Simulation summary

crystal & system & method & remark & result \\
\hline
Sn_W in a-WN & unweighted average over sites & RPBE on r²SCAN geometries & not checked against measurements; a learned potential made the glass; sites were chosen for an easy hop of the host's atom & migration energy for exchange with a neighbouring W vacancy 0.27 eV \\
Rh on W's site in amorphous WN & mean over sites & r2SCAN & not checked against measurements; a learned potential made the glass; some hops end in hardly any well; sites were chosen for an easy hop of the host's atom & migration energy for exchange with a neighbouring W vacancy 0.82 eV \\
Rh_W in a-Ru$_{46}$W$_{28}$N$_{26}$ & unweighted average over sites & r2SCAN & not checked against measurements; a learned potential made the glass; only 2 sites gave a value; sites were chosen for an easy hop of the host's atom & migration energy for exchange with a neighbouring W vacancy 0.96 eV \\
Zn_W in a-WN & unweighted average over sites & PBEsol on r²SCAN geometries & not checked against measurements; a learned potential made the glass; only 1 site gave a value; sites were chosen for an easy hop of the host's atom & migration energy for exchange with a neighbouring W vacancy 0.08 eV \\
Ga_W in a-WN & unweighted average over sites & PBEsol on r²SCAN geometries & not checked against measurements; a learned potential made the glass; only 1 site gave a value; sites were chosen for an easy hop of the host's atom & migration energy for exchange with a neighbouring W vacancy 0.22 eV \\
Bi_W in a-W$_2$N & unweighted average over sites & r2SCAN & not checked against measurements; a learned potential made the glass; some hops end in hardly any well; only 1 site gave a value; sites were chosen for an easy hop of the host's atom & migration energy for exchange with a neighbouring W vacancy 2.26 eV; activation energy offset from tungsten self-diffusion by vacancy hopping (migration energy difference minus vacancy binding energy) -1.58 eV \\
Al_W in a-W$_{50}$Si$_{20}$N$_{30}$ & unweighted average over sites & RPBE on r²SCAN geometries & not checked against measurements; a learned potential made the glass; other atoms move most in some hops; sites were chosen for an easy hop of the host's atom & migration energy for exchange with a neighbouring W vacancy 0.71 eV \\
P_W in a-WN & unweighted average over sites & r2SCAN & not checked against measurements; a learned potential made the glass; some hops don't start from their lowest state; sites were chosen for an easy hop of the host's atom & migration energy for exchange with a neighbouring W vacancy 0.91 eV \\